delafossite CuScO₂ (R-3m), +1.5% biaxial (11-20) strain at constant perpendicular cell length by MACE-MPA-0 (machine-learned potential) => E(ε) − E(0) 6.448 meV per atom, average in-plane normal stress (+ tensile, − compressive) 5.060 GPa
Sr₂IrZn intermetallic (Cm) by HSE => electronic DOS in a window of about ±0.4 eV centered on the Fermi energy 0.504 states/eV per atom
wurtzite InSb, [1-100], [0001] shear strain component = +1.8% by GGA-PBEsol => E(ε) − E(0) 0.560 meV per atom, shear component of the stress tensor 0.288 GPa
LaH₂Br (R-3m) by rVV10 => mean atomic volume 18.8 Å³ per atom
ordered Mg₀.₂₅Cd₀.₂₅Zn₀.₅Se₀.₂₅S₀.₇₅ (Cm) by HSE => mean atomic volume 22.7 Å³ per atom
TaVSn2 (I4mm), at 2 GPa by GGA-PBEsol => electronic DOS in a window of about ±0.2 eV centered on the Fermi energy 0.832 states/eV per atom, average Fermi velocity 3.196 10⁵ m/s
ordered Mg₀.₅Hg₀.₅O (R-3m) by r2SCAN+D3(BJ) => static dielectric constant κ 8.2
ordered Ge₀.₅Si₀.₅O₂ (Cmmm), (001) in-plane biaxial strain of +1% by r²SCAN => lowest zone-centre optic mode frequency (negative when imaginary) 199.3 1/cm, average lattice thermal conductivity at 300 K 47.24 W/m-K, mean phonon thermal conductivity κph at 300 K, excluding phonon-isotope scattering 49.29 W/m-K
Ge₅Si₂C (Cmm2), pressure: 8 GPa by AM05 => mean atomic volume 17.6 Å³ per atom
NiNbVO₆ (nickel niobium vanadium oxide) (P1) by vdW-DF-C09 => net spin moment 0.22 Bohr magnetons per atom
LiHgI3 (C2/m) by rVV10 => lowest zone-centre optic mode frequency (negative when imaginary) 17.44 1/cm
Al₂P (aluminum phosphide) (C2/m) by GGA-PBEsol => mean atomic volume 16.5 Å³ per atom